We ran LAK on Au substituting for Mg (site 2 of 3) in Mg3MoO6 (R3) (16.7% Au) and found that its total spin magnetic moment of the cell is 1 μ_B and its maximum spin magnetic moment on a single atom is 0.433 μ_B.